Computed values

[r²SCAN+U, scaled to measurement] triclinic CaGe2O5: Mn²⁺ luminescence energy from r2SCAN+U = 1.99 eV
[r²SCAN+U, scaled to measurement] ilmenite-type ZnSiO3 (space group R-3): Mn²⁺ luminescence energy from r2SCAN+U = 1.88 eV
[r²SCAN+U, scaled to measurement] ZnBe2S3 (space group Cmc2_1): Mn²⁺ luminescence energy from r2SCAN+U = 2.17 eV
[r²SCAN+U, scaled to measurement] MgCd4S5 (space group I-4), ion: Mn2+, site: Cd: Mn²⁺ luminescence energy from r2SCAN+U = 2.287 eV
[r²SCAN+U, scaled to measurement] Mg2ScSbO6 (space group R3): Mn²⁺ luminescence energy from r2SCAN+U = 1.78 eV
[r²SCAN+U, scaled to measurement] Zn3Se2S (space group Cc): Mn²⁺ luminescence energy from r2SCAN+U = 2.23 eV
[r²SCAN+U, scaled to measurement] KCdAsO4 (space group R-3): Mn²⁺ luminescence energy from r2SCAN+U = 1.97 eV
[r²SCAN+U, scaled to measurement] olivine-type MgAl2S4: Mn²⁺ luminescence energy from r2SCAN+U = 1.79 eV
[r²SCAN+U, scaled to measurement] CaAl2Se2S2 (space group Fddd): Mn²⁺ luminescence energy from r2SCAN+U = 2.01 eV
[r²SCAN+U, scaled to measurement] niningerite (MgS): Mn²⁺ luminescence energy from r2SCAN+U = 1.86 eV
[r²SCAN+U, scaled to measurement] CaThBr6 (space group Pmma): Mn²⁺ luminescence energy from r2SCAN+U = 1.87 eV
[r²SCAN+U, scaled to measurement] α-ZnSO4: Mn²⁺ luminescence energy from r2SCAN+U = 1.81 eV
[r²SCAN+U, scaled to measurement] CdBeS2 (space group Pna21): Mn²⁺ luminescence energy from r2SCAN+U = 2.22 eV
[r²SCAN+U, scaled to measurement] Mg2SCl2 (space group P-3m1): Mn²⁺ luminescence energy from r2SCAN+U = 1.86 eV
[r²SCAN+U, scaled to measurement] K2ZnBr3Cl (space group P2_1/m): Mn²⁺ luminescence energy from r2SCAN+U = 2.29 eV
[r²SCAN+U, scaled to measurement] Mg4TeSe2S (space group P-4m2): Mn²⁺ luminescence energy from r2SCAN+U = 2.26 eV